Calculated properties

compound, system, functional, remark, ¹⁷O quadrupole coupling constant (C_Q) [MHz]
amorphous InGaZnO4 of low density (5.24 g/cm³), "O atom (bonded to 1 In, 1 Ga and 1 Zn at 1.85 to 2.21 Å), defect-free, quenched sample 6", LAK on r²SCAN geometries, such values missed their lab check; a learned potential made the glass, 4.48